Calculated properties

Compound & Case & Method & Si-O WBO (bond to leaving group) & Central Si atomic charge (IAO) [e] & IAO atomic charge on the departing O atom [e] \\
\hline
the first intermediate in the aqueous cleavage of the Si-O bond of Si(NH2)2(OH)-OSiH3 (a cluster model of silicon oxynitride) by water (helped by NH3) & 3 further explicit waters, etchant at 1 mol/L, associative path; at this point: adduct & ωB97M-V/SMD//B3LYP-D4 & 0.56 & 1.78 & -1.04 \\